Computed values

Formula  Space group  Case  Functional  Remark  Axial hyperfine parameter b of ⁹¹Zr (defined by A∥ = a + 2b) [MHz]
HfZrO₄  Pc  C-Y pair (C_O–Y_Zr), polar orthorhombic phase, Hf and Zr in alternate (001) planes, charge 0, spin 1/2, on the O site with 2 Hf and 1 Zr at a mean 2.11 Å, about C1 symmetry, nucleus: Zr with 7 O at 2.00 to 2.27 Å and 1 C at 2.73 Å, 2.73 Å from the atom with the most spin  HSE  this charge is never the stable one; the isotropic part lacks core polarization  -1.04
monoclinic ZrO₂  P2₁/c  Ca-Cl pair (Ca_Zr–Cl_O), charge -2, spin 1/2, on the O site with 3 Zr at a mean 2.09 Å, about C1 symmetry, nucleus: Zr with 6 O at 2.05 to 2.29 Å and 1 Cl at 2.47 Å, with the most spin  HSE  hardly checked against measurements for such a metal; the orbital term is left out, and may be large; the isotropic part lacks core polarization  -9.94